Computed values

rock salt scandium arsenide (Fm$\bar{3}$m)
functional: HSE06 hybrid DFT
magnetization M: 0.0 Bohr magnetons per atom

OsIr$_{3}$B (P3m1)
functional: r2SCAN meta-GGA
magnetization M: 0.0 Bohr magnetons per atom

LiNiBeSi (F$\bar{4}$3m)
functional: r2SCAN meta-GGA
magnetization M: 0.0 Bohr magnetons per atom

ordered LiMg$_{0.5}$Zn$_{0.5}$Pt$_{2}$ (I4$_{1}$/amd)
functional: r2SCAN meta-GGA
magnetization M: 0.0 Bohr magnetons per atom

RhTeCl (Pmmn)
functional: r²SCAN+D4
magnetization M: 0.0 Bohr magnetons per atom

Cs12Zr6AsF33 (P1)
functional: r2SCAN meta-GGA
magnetization M: 0.0 Bohr magnetons per atom

Cs$_{2}$LiScCl$_{6}$ (P$\bar{3}$m1)
functional: r²SCAN+rVV10
magnetization M: 0.0 Bohr magnetons per atom

InNb$_{2}$HTe$_{4}$ (R3m)
functional: DFT (PBE)
magnetization M: 0.0 Bohr magnetons per atom

mercury(II) bromide iodide (HgIBr) (P4$_{2}$mc)
functional: r²SCAN+D4
magnetization M: 0.0 Bohr magnetons per atom

Zr$_{4}$C$_{3}$N (Pm$\bar{3}$m)
functional: r2SCAN meta-GGA
magnetization M: 0.0 Bohr magnetons per atom

NaPb$_{4}$S$_{5}$ (I4/m)
functional: DFT (PBEsol)
magnetization M: 0.0 Bohr magnetons per atom

AgAuCd$_{2}$ (Fm$\bar{3}$m)
functional: r2SCAN meta-GGA
magnetization M: 0.0 Bohr magnetons per atom